Computed values

Task: estimate the r2SCAN meta-GGA result for NaLi2Br3 (P-3m1).
Answer: E_f -1.75 eV atom⁻¹

Task: estimate the r2SCAN meta-GGA result for Mg4HgIn (Amm2, no. 38).
Answer: E_f -0.14 eV atom⁻¹

Task: estimate the r2SCAN meta-GGA result for PrOs2B2 (Fddd).
Answer: E_f -0.50 eV atom⁻¹

Task: estimate the optB86b-vdW result for Sr2BN2Br (R-3m, no. 166).
Answer: E_f -1.53 eV atom⁻¹

Task: estimate the r2SCAN meta-GGA result for TcIr2 (Cmcm, no. 63).
Answer: E_f -0.25 eV atom⁻¹

Q: What does r2SCAN meta-GGA give for GdOs4Sb12 (Im-3, no. 204)?
A: The E_f is -0.19 eV atom⁻¹.

Q: What does r2SCAN meta-GGA give for MgPdAg (P63/mmc, no. 194)?
A: The E_f is -0.40 eV atom⁻¹.

Q: What does r2SCAN+rVV10 give for SnSeS (P2/m, no. 10)?
A: The E_f is -0.47 eV atom⁻¹.

Q: What does r2SCAN meta-GGA give for ZrReH6 (R3m, no. 160)?
A: The E_f is -0.08 eV atom⁻¹.

Q: What does HSE06+D3 give for beta-HgS (F-43m, no. 216)?
A: The E_f is -0.24 eV atom⁻¹.
Experiment gives HgS (F-43m) a formation enthalpy of -53.6 kJ/mol, or -0.278 eV/atom (metacinnabar, 298 K).

Task: estimate the HSE06 hybrid DFT result for LaBiO2Te (I4mm, no. 107).
Answer: E_f -1.99 eV atom⁻¹

Task: estimate the r2SCAN meta-GGA result for Sb4O5 (P3m1, no. 156).
Answer: E_f -1.26 eV atom⁻¹

Task: estimate the r2SCAN meta-GGA result for ZrTcSb (Pnma, no. 62).
Answer: E_f -0.50 eV atom⁻¹

Task: estimate the r2SCAN meta-GGA result for RaPdH3 (I4/mcm, no. 140).
Answer: E_f -0.49 eV atom⁻¹

Task: estimate the optB86b-vdW result for In2TiO5 (Imm2).
Answer: E_f -2.22 eV atom⁻¹

Q: What does r2SCAN meta-GGA give for LiCdIn (Pmma)?
A: The E_f is -0.25 eV atom⁻¹.

Task: estimate the r2SCAN meta-GGA result for Ba2MgMoN4 (P21, no. 4).
Answer: E_f -1.04 eV atom⁻¹

Task: estimate the r2SCAN meta-GGA result for Sn3Sb5 (P-3m1, no. 164).
Answer: E_f 0.05 eV atom⁻¹

Task: estimate the r2SCAN+rVV10 result for CsRbBr5Cl (Pmn21, no. 31) (no spin).
Answer: E_f -1.14 eV atom⁻¹

Task: estimate the r2SCAN meta-GGA result for MgRu4Si3 (P4/mmm).
Answer: E_f -0.58 eV atom⁻¹

Task: estimate the r2SCAN+rVV10 result for RbRh2P2 (P4/nmm, no. 129).
Answer: E_f -0.55 eV atom⁻¹

Task: estimate the r2SCAN+D4 result for BiPSe2S2 (P-1, no. 2).
Answer: E_f -0.32 eV atom⁻¹

Q: What does r2SCAN meta-GGA give for AcBiF6 (Pm-3)?
A: The E_f is -3.44 eV atom⁻¹.

Task: estimate the r2SCAN+rVV10 result for epsilon-FeO(OH) (Pmn21).
Answer: E_f -1.48 eV atom⁻¹
When FeO(OH) (orthorhombic) is measured, the formation enthalpy is -559 kJ/mol, or -1.45 eV/atom.

Q: What does r2SCAN+rVV10 give for Nb4NiP (P4/mcc, no. 124)?
A: The E_f is -0.51 eV atom⁻¹.

Q: What does DFT (PBEsol) give for NaTl2Bi (Fm-3m, no. 225)?
A: The E_f is -0.18 eV atom⁻¹.

Task: estimate the r2SCAN meta-GGA result for MgTi2Ir2Sn2 (I-42d, no. 122).
Answer: E_f -0.69 eV atom⁻¹

Q: What does r2SCAN meta-GGA give for Y2CoRhB4 (P21/m)?
A: The E_f is -0.63 eV atom⁻¹.

Task: estimate the r2SCAN meta-GGA result for lanarkite (Pb2O(SO4)).
Answer: E_f -1.53 eV atom⁻¹
Measurements on it find a formation enthalpy of -1182 kJ/mol (lanarkite, 298 K).

Task: estimate the r2SCAN+rVV10 result for Ti2CF2 (R-3m, no. 166).
Answer: E_f -2.44 eV atom⁻¹

Q: What does r2SCAN+rVV10 give for Pb3S2I2 (R-3m, no. 166)?
A: The E_f is -0.68 eV atom⁻¹.

Task: estimate the r2SCAN+U result for LiFe2NbO6 (R3, no. 146).
Answer: E_f -2.23 eV atom⁻¹